First-principles data

O diffusion along the Σ13 (320)[001] symmetric tilt grain boundary in fcc Cu; DFT (r2SCAN) (remark: this method missed its lab check); E_m(O_i) along [001]: 0.54 eV; E_m(O_i) along [2-30]: 1.45 eV
GB diffusion of O in fcc Ir, Σ9 (221)[1-10] symmetric tilt boundary; DFT-PBEsol (remark: the same calculation in r2SCAN missed its lab check); E_m(O_i) along [1-10]: 0.16 eV; E_m(O_i) along [11-4]: 2.05 eV
O diffusion along the coincidence interface of Mo(110) with Si-terminated 3C-SiC(111), matched at 6:5 surface cells, rotated by 19.5°, SiC strained by 2.3% and 0.2%; DFT-PBEsol (remark: the same calculation in r2SCAN missed its lab check; an idealized interface); E_m(O_i) along [-111]: 1.51 eV; E_m(O_i) along [1-12]: 1.77 eV
O diffusion along the (11-23)[1-100] symmetric tilt grain boundary in hcp Ru; DFT (r2SCAN) (remark: this method missed its lab check); E_m(O_i) along [1-100]: 0.68 eV; E_m(O_i) along [11-2-2]: 0.93 eV